Calculations on ordered W₀.₂₅Mo₀.₇₅ (P2/m, #10) with SevenNet-l3i5 (machine-learned potential) yield an E_form of -0.03 eV per atom.